DFT results

| crystal | symmetry | system | method | remark | result |
|---|---|---|---|---|---|
| InB4Sb5 | Cm | neutral Li interstitial, 30-atom cell, from the pure elements | GGA-PBEsol | - | E$_f$ 0.33 eV |
| Zn$_3$Cd$_2$Se$_2$Te$_3$ | Cm, monoclinic | - | r²SCAN | - | theoretical widest band gap in the vicinity of the Fermi level 1.339 eV; theoretical occupied-unoccupied gap 1.339 eV |
| ScCoBN | P4/nmm | In substituting for Sc, 1 in 8 | HISS | - | electronic DOS in a window of about ±0.4 eV centered on the Fermi energy 0.096 states/eV per atom |
| CaMgLa4Se5S | Pm | - | MS-PBEl | - | formation energy -1.87 eV/atom |
| Al$_4$Au$_3$PtLa$_2$ | P$\bar{4}$m2, tetragonal | neutral Au-on-La antisite (Au$_{\mathrm{La}}$), 30-atom simulation cell, with respect to the elemental phases | r²SCAN | - | E$_f$ 3.45 eV |
| CuPt$_2$ | P6$_3$/mmc, hexagonal | (0001)-oriented surface, film thickness 13.2 Å | PBEsol+SOC | doubtful | electronic DOS in a window of about ±0.2 eV centered on the Fermi energy 1.025 states/eV per atom |
| cubic palladium diselenide | - | O replacing Se (O$_{\mathrm{Se}}$), 1/16 substitution | BEEF-vdW | - | ΔE$_{sub}$ -0.08 eV |
| VW3Cr2B4 | C2 | neutral B vacancy (site 1 of 3), 30-atom cell | r²SCAN | - | maximum host-atom displacement Δr$_{max}$ 0.034 Å |
| InGa6AlP8 | P1 | neutral P vacancy (site 6 of 8), 32-atom cell, from the pure elements | HSE06 | doubtful: it includes the strain energy of another functional's geometry | E$_f$ 2.30 eV |
| RhIrBaP$_2$ | I$\bar{4}$m2, tetragonal | (100)-oriented surface, film thickness 3.9 Å | r2SCAN+SOC | doubtful: it includes the strain energy of another functional's geometry | surface energy 1.13 J m-2 |
| B20 NiSi | P213 | Be substituting for Ni, 1 in 16 | HSE06 | - | electronic DOS in a window of about ±0.4 eV centered on the Fermi energy 0.280 states/eV per atom |
| Pt$_3$Ni$_2$Pd$_4$ | Fmm2, orthorhombic | - | LDA | doubtful: it includes the strain energy of another functional's geometry | mixing enthalpy with respect to I4/mmm Pd$_4$Ni$_5$ and I4/mmm Pd$_4$Pt$_5$ -12.55 meV atom⁻¹ |
| AlK$_3$O$_3$ | C2/m, monoclinic | neutral K vacancy (V$_{\mathrm{K}}$) (site 2 of 3), 28-atom simulation cell, with respect to the elemental phases | GGA-PBEsol | - | E$_f$ 3.07 eV |
| BiPd$_4$Pt$_4$ | I4/mmm, tetragonal | (100)-oriented surface, film thickness 4.2 Å | HISS | - | E$_{vac}$ − E$_F$ 4.94 eV |
| Sr4Mg3 | - | (110) film, about 9 Å thick, with Al for the outermost Mg | HSE06 | - | theoretical electronic band gap 0.00 eV |
| ZnHg$_5$S$_6$ | P3m1, trigonal | neutral S vacancy (V$_{\mathrm{S}}$) (site 6 of 6), 36 atoms/cell | AM05 | - | theoretical widest band gap in the vicinity of the Fermi level 0.508 eV; theoretical occupied-unoccupied gap 0.508 eV |
| VYbO$_3$ | Pnma, orthorhombic | (001)-oriented surface, film thickness 7.8 Å | r²SCAN | 4f moments left out | total magnetic moment per atom 0.20 μ_B/atom |
| AlP$_3$ | R$\bar{3}$m, rhombohedral | - | r²SCAN | - | formation energy -0.24 eV/atom |
| ZnAgMn | P4/nmm, tetragonal | (110)-oriented surface, film thickness 5.9 Å | r²SCAN | - | surface energy 1.60 J m-2 |
| SnSi3CGe3 | Pmm2 | - | r2SCAN+D3(BJ) | doubtful: it includes the strain energy of another functional's geometry | formation energy 0.26 eV/atom |
| RhY$_3$Si$_3$ | P$\bar{1}$, triclinic | - | HSE06 | - | electronic DOS in a window of about ±0.4 eV centered on the Fermi energy 0.447 states/eV per atom |
| SnFe$_5$ | P$\bar{3}$m1, trigonal | (10$\bar{1}$0)-oriented surface, film thickness 14.2 Å | r²SCAN | - | surface energy 2.07 J m-2 |
| ordered Mg$_{0.5}$Zn$_{0.5}$La$_2$ | P4/mmm, tetragonal | neutral Mg vacancy (V$_{\mathrm{Mg}}$), 24 atoms/cell | GGA-PBEsol | - | electronic DOS in a window of about ±0.4 eV centered on the Fermi energy 1.309 states/eV per atom |
| AgYSSe | R$\bar{3}$m, rhombohedral | - | HSE06 | - | theoretical electronic band gap 2.42 eV |